First-principles data

crystal & space group & system & theory & ionisation energy [eV] \\
\hline
(110) wurtzite-stannite Cu2CdGeS4 surface & Pmn21, orthorhombic & terminated by CdS over CuS, from the bulk band edges & HSE & 5.5 \\
(103) T′-La2CuO4 surface & - & terminated by half a plane of O over O and La, from the bulk band edges & r²SCAN & 5.3 \\
(11-20) CuCrS2 surface & R3m, rhombohedral & terminated by CuCrS2 over CuCrS2, from the bulk band edges & HSE & 5.8 \\
(001) HfTi2Pt4Sb4 surface & I-42m, tetragonal & terminated by half a plane of HfSb2 over 2 Pt, from the bulk band edges & r²SCAN & 4.6 \\
(010) ordered Mg0.5Zn0.5S surface & Pmc21, orthorhombic & terminated by ZnS over MgS, from the bulk band edges & r²SCAN & 6.9 \\
(100) K2BeF4 surface & Pnma, orthorhombic & terminated by K (out of KF) over F (out of KF), K, 3 F, Be, Be, 3 F, K, KF, KF and K, from the bulk band edges & HSE & 8.2 \\
(011) β-Li2BeSiO4 surface & - & terminated by half a plane of Li over O, from the bulk band edges & r²SCAN & 7.6 \\
(101) marcasite FeS2 surface & - & terminated by S over Fe, from the bulk band edges & r²SCAN & 5.2 \\
(010) CdGeAsP surface & Cc, monoclinic & terminated by CdAs over Ge, from the bulk band edges & r²SCAN & 5.1 \\
(110) Sr2CuF6 surface & Cmce, orthorhombic & terminated by half a plane of F over Sr, from the bulk band edges & r²SCAN & 6.2 \\
(103) Sc2S3 surface & Fddd, orthorhombic & terminated by Sc2S3 over Sc2S3, from the bulk band edges & r²SCAN & 5.8 \\
Ba2ZnGe2OS6 & P-421m & (110) surface, ending in half a plane of Zn over 2 S, from the bulk band edges & HSE & 6.4 \\
(110) Sc2GeO5 surface & C2/c, monoclinic & terminated by O over 2 O, from the bulk band edges & r²SCAN & 7.2 \\
(101) Cu2InO4 surface & I41/a, tetragonal & terminated by O over O and 3 Cu, from the bulk band edges & HSE & 8.3 \\
(0001) LiSbF6 surface & R-3, rhombohedral & terminated by half a plane of Li over 3 F, from the bulk band edges & HSE & 11.1 \\
TaNiGa & F-43m & (100) surface, ending in Ni over TaGa, from the bulk band edges & r²SCAN & 4.9 \\
(110) zinc-blende Ge0.5Si0.5 surface & F-43m, cubic & terminated by GeSi over GeSi, from the bulk band edges & HSE & 5.1 \\
MgCN2 & P63/mmc & (10-11) surface, ending in half a plane of Mg over N, from the bulk band edges & r²SCAN & 4.7 \\
(101) Cu2GaAlS4 surface & I-4, tetragonal & terminated by Cu over S, Cu, S and Ga, from the bulk band edges & HSE & 6.0 \\
(101) chalcopyrite AgInS2 surface & - & terminated by S over In, from the bulk band edges & HSE & 6.4 \\
(001) SrAl2O4 surface & C2, monoclinic & terminated by O over Sr, from the bulk band edges & HSE & 6.8 \\
(110) FeSbO2F2 surface & C2/c, monoclinic & terminated by half a plane of F over half a plane of Fe, F, half a plane of F and SbO, from the bulk band edges & r2SCAN+U & 7.1 \\
(01-120) ordered Hg0.2Cd0.8Se surface & R3m, rhombohedral & terminated by HgCd4Se5 over HgCd4Se5, from the bulk band edges & r2SCAN+rVV10 & 5.8 \\
(11-20) Sr6YGa(BO3)6 surface & R-3, rhombohedral & terminated by SrO over Sr, from the bulk band edges & HSE & 5.1 \\
(11-1) fergusonite CeNbO4 surface & - & terminated by O over Ce, from the bulk band edges & HSE & 4.0 \\
(100) Na2Zn2Si2O7 surface & Ama2, orthorhombic & terminated by half a plane of Na over O, from the bulk band edges & r²SCAN & 6.0 \\
Cs2Li3GaO4 & Ibam & (001) surface, ending in half a plane of Cs over 2 O, from the bulk band edges & r²SCAN & 2.3 \\
(100) Na2Mg2NiH6 surface & Pnma, orthorhombic & terminated by 2 H over Na, from the bulk band edges & r²SCAN & 3.4 \\
In4GeS4 & Pa-3 & (110) surface, ending in half a plane of In2Ge2S2 over In, from the bulk band edges & HSE & 6.3 \\
(110) TiSn7O16 surface & Immm, orthorhombic & terminated by 4 O over TiSn3, from the bulk band edges & r²SCAN & 8.2 \\
(100) KCaBr3 surface & Pnma, orthorhombic & terminated by 2 Br over K, from the bulk band edges & r2SCAN+rVV10 & 7.6 \\
(013) Cu2ZrF8 surface & I222, orthorhombic & terminated by F over F and F, from the bulk band edges & r²SCAN & 8.7 \\